Ca4Mg (P-421c), (001) surface, 15.4 Å film; HSE06 (remark: doubtful: it includes the strain energy of another functional's geometry); surface energy: 0.57 J/m2
NaLiSiH6 (P312), neutral Li-on-Si antisite, 72-atom cell; r²SCAN (remark: doubtful); net spin moment of the cell: 0.327 μB; largest spin moment on one atom: 0.006 μB
ScZr4Ru5 (P4/mmm), (110) surface, 4.6 Å film; PBEsol; work function: 4.11 eV
Ru$_{5}$Si$_{3}$ (P6$_{3}$/mcm, #193), neutral Si-on-Ru antisite (14-fold site), supercell size: 32 atoms, chemical potential limit: Ru-rich; PET-OMat-S (machine-learned potential); formation energy: 1.24 eV